{"compound": "4H-SiC", "space_group": "P63mc", "system": "F on C's site next to Si on C's site, 4H polytype, charge -1, C1 symmetry", "method": "RPBE at r2SCAN's lattice", "remark": "the structure may be metastable in r2SCAN", "d(F–Si) at the defect [angstrom]": 1.627}
{"compound": "sinoite (Si2N2O)", "system": "fluorine at the oxygen position paired with a silicon-site vacancy, C1 geometry, q = -1", "method": "PBEsol at r2SCAN's lattice", "d(F–Si) at the defect [angstrom]": 1.593}
{"compound": "zircon-type HfSiO4", "system": "fluorine at the oxygen position paired with lanthanum at the hafnium position, Cs geometry, charge q = 0", "method": "RPBE at r2SCAN's lattice", "d(F–Si) at the defect [angstrom]": 1.651}
{"compound": "pristine (0001) facet of β-phase Si3N4", "system": "F atom (bonded to Si of the surface; one of 3 alike) of reacted octafluorocyclobutane (split into C4F5 (on N and Si) and 3 × F (on Si)), adsorbate coverage of 0.67 per nm²", "method": "r2SCAN+rVV10", "remark": "the surface is metastable, as it has a lower form; other products may be lower", "F(adsorbate)-Si(surface) bond distance [angstrom]": 1.58, "height z (z = 0 at the top heavy atom of the adsorbate-free surface) [angstrom]": 1.1}